PBE gives palladinite (PdO) a density of 7.88 g/cc, a formation energy ΔEcp relative to the most competing phases of -116 meV per atom, a cohesive energy Ec of 3.87 eV/atom and a DOS at the Fermi level of 0.26 per eV per atom. Measurements on PdO (P42/mmc) find a density of 8.31 g/cm³ and a cohesive energy of 741 kJ/mol (heats of formation).

r2SCAN+U predicts that U2O4Br3Cl (space group C2/m) has a density of 3.51 g/cc.

PBE gives Ca2InN (space group Cmcm) a density of 3.87 g/cc, a formation energy ΔEcp relative to the most competing phases of -31 meV per atom, a cohesive energy Ec of 3.54 eV/atom and a DOS at the Fermi level of 0.32 per eV per atom. Experimentally, Ca2InN (orthorhombic) has a density of 3.915 g/cm³ (single crystal, 160 K, X-ray density from lattice parameters).

PBE gives CeIr3 (space group Pm-3m) a density of 17.52 g/cc, a formation energy ΔEcp relative to the most competing phases of 79 meV per atom, a cohesive energy Ec of 7.12 eV/atom and a DOS at the Fermi level of 0.70 per eV per atom.

PBE predicts that BaTaO2N (space group Pmma) has a density of 8.57 g/cc and a cohesive energy Ec of 6.67 eV/atom.

r2SCAN predicts that Cs2CoVF6 (space group Pmma) has a density of 4.50 g/cc, a formation energy ΔEcp relative to the most competing phases of 126 meV per atom and a cohesive energy Ec of 4.41 eV/atom.

r2SCAN predicts that YbFeB4 (space group Cmmm) has a density of 8.20 g/cc, a formation energy ΔEcp relative to the most competing phases of -43 meV per atom, a cohesive energy Ec of 5.78 eV/atom and a DOS at the Fermi level of 0.43 per eV per atom.

r2SCAN gives YFe3CoB4 (space group P2_1/m) (nonmagnetic calculation) a density of 6.92 g/cc, a cohesive energy Ec of 5.59 eV/atom and a DOS at the Fermi level of 0.202 per eV per atom.

r2SCAN+rVV10 gives RbLuMg3Se5 (space group P6_3mc) a density of 4.42 g/cc, a formation energy ΔEcp relative to the most competing phases of 36 meV per atom and a cohesive energy Ec of 4.07 eV/atom.

r2SCAN gives GdSc2GaAl (space group P42nm) a density of 5.11 g/cc, a formation energy ΔEcp relative to the most competing phases of 70 meV per atom, a cohesive energy Ec of 4.16 eV/atom and a DOS at the Fermi level of 0.82 per eV per atom.

r2SCAN gives CaBe(CO3)2 (space group C2) a density of 2.22 g/cc and a cohesive energy Ec of 6.03 eV/atom.

r2SCAN gives ZrNbGa (space group I4/mmm) (nonmagnetic calculation) a density of 7.44 g/cc, a cohesive energy Ec of 5.50 eV/atom and a DOS at the Fermi level of 0.86 per eV per atom.